With DFT (r2SCAN), we obtain for C4N6 (Cmce) a formation energy of 0.71 eV/atom.
With r²SCAN+rVV10, we obtain for monoclinic AgGaTe<sub>3</sub>Zn (Cm) a formation energy of -0.36 eV/atom.
Calculations on triclinic ZnSnC<sub>8</sub>O<sub>8</sub>N<sub>12</sub>H<sub>20</sub>Cl<sub>4</sub> (P1) (spin-restricted) with HSE06+D3 yield a formation energy of -0.69 eV/atom.
Calculations on Ag2GaAlO4 (P-3m1) with DFT (r2SCAN) yield a formation energy of -1.79 eV/atom.
Calculations on triclinic Ba<sub>2</sub>GaHO<sub>14</sub>P<sub>4</sub> (P-1) with r²SCAN+rVV10 yield a formation energy of -2.65 eV/atom.
With r²SCAN+rVV10, we obtain for tetragonal Al<sub>2</sub>SnTe (I-42d) a formation energy of -0.14 eV/atom.
With DFT (r2SCAN), we obtain for orthorhombic CNSn<sub>2</sub>Zr<sub>4</sub> (Pmma) a formation energy of -1.06 eV/atom.
Calculations on tetragonal La<sub>5</sub>Si<sub>3</sub> (I4/mcm) with DFT (r2SCAN) yield a formation energy of -0.68 eV/atom.
Calculations on monoclinic BiIO<sub>3</sub>Te (P2<sub>1</sub>/c) with HSE06+D3 yield a formation energy of -0.99 eV/atom.
Calculations on tetragonal BiNi<sub>2</sub>Sc<sub>5</sub> (I4/mcm) with DFT (r2SCAN) yield a formation energy of -0.48 eV/atom.
With DFT (r2SCAN), we obtain for orthorhombic ClGdO<sub>3</sub>Se (Pnma) a formation energy of -2.18 eV/atom.
With DFT (r2SCAN), we obtain for BaTi2O5 (Cmce) a formation energy of -3.34 eV/atom.
With DFT (r2SCAN), we obtain for monoclinic Fe<sub>3</sub>Ga<sub>3</sub>Mn<sub>2</sub> (Cm) a formation energy of -0.11 eV/atom.
Calculations on PrEuRuH6 (F-43m) with DFT (r2SCAN) yield a formation energy of -0.62 eV/atom.
Calculations on hexagonal Hf<sub>2</sub>NZn (P6<sub>3</sub>/mmc) with DFT (r2SCAN) yield a formation energy of -1.06 eV/atom.
With DFT (r2SCAN), we obtain for La12Ni6O25 (C222) a formation energy of -2.92 eV/atom.
Calculations on monoclinic B<sub>23</sub>Ni<sub>32</sub>S (Pm) (spin-restricted) with DFT (r2SCAN) yield a formation energy of -0.26 eV/atom.
With r²SCAN+rVV10, we obtain for orthorhombic Ca<sub>2</sub>Cl<sub>5</sub>Na (Cmcm) a formation energy of -2.59 eV/atom.
Calculations on orthorhombic Ag<sub>2</sub>Au<sub>3</sub>Ba (Cmcm) with DFT (r2SCAN) yield a formation energy of -0.41 eV/atom.
With DFT (r2SCAN), we obtain for hexagonal Co<sub>4</sub>FeSi<sub>3</sub>Th (P6<sub>3</sub>/m) a formation energy of -0.43 eV/atom.
Calculations on monoclinic Cu2SiS3 (Cc) with DFT (r2SCAN) yield a formation energy of -0.55 eV/atom.
Calculations on monoclinic S<sub>3</sub>SbY (P2<sub>1</sub>/c) with r²SCAN+rVV10 yield a formation energy of -1.29 eV/atom.
Calculations on monoclinic Cs<sub>3</sub>GaO<sub>3</sub> (C2/m) with DFT (PBEsol) yield a formation energy of -1.59 eV/atom.
With DFT (r2SCAN), we obtain for CaAl2Si2-type As<sub>2</sub>BaCd<sub>2</sub> a formation energy of -0.81 eV/atom.